Computed values

Calculations on triclinic HfAg$_2$GeO$_5$ (#2) with r2SCAN yield a D$_{calc}$ of 6.23 g/cm³, a ΔE vs. competing phases of 131 meV atom⁻¹ and a crystal binding energy relative to isolated atoms of 5.16 eV/atom.

Calculations on triclinic WNa$_4$Se$_4$S (#2) with r2SCAN yield a D$_{calc}$ of 3.65 g/cm³, a ΔE vs. competing phases of 46 meV atom⁻¹ and a crystal binding energy relative to isolated atoms of 3.49 eV/atom.